{"compound": "interstitial Zn near the a-HfO2/a-In3GaZn2O8 interface", "system": "7.0 Å into the amorphous In3GaZn2O8 from interface 2, bonded to 4 O at charge +2", "method": "TASK", "remark": "one site in one model; shallow levels aren't counted", "charge state stable throughout the band gap of amorphous In3GaZn2O8 [e]": 2}